First-principles data

formula, symmetry, case, theory, remark, segregation energy per Y atom from the bulk to the relaxed fracture surface (negative for an embrittler) [eV], relative change in relaxed cleavage energy compared with the pristine crystal [%], relaxed cleavage energy (sum over both faces) [J m-2]
AlN, P63mc, "cleavage through a sheet of Y on Al sites in the (10-10) plane, wurtzite structure, 1.62 Y per nm² or 1 per 4 primitive cells of the plane, neutral cell, cut between atomic planes 1.79 Å apart, with Al and N outermost on both sides", r²SCAN+rVV10 on r²SCAN geometries, not checked against measurements; may depend on the slab's thickness, -2.24, -11.1, 4.66